DFT results

Within HISS, W3Mo in Cmmm is found to have a cell volume per atom of 15.6 Å³/atom.
PbMnF6 in R-3m was studied in PBEsol, where its cell volume per atom equals 12.6 Å³/atom.
HgMgZn2SeTe3 in Pm was studied in PBEsol, where its cell volume per atom equals 29.2 Å³/atom.
Mn3Ge in P63/mmc was studied in SevenNet-0 (machine-learned potential), where its cell volume per atom equals 12.1 Å³/atom.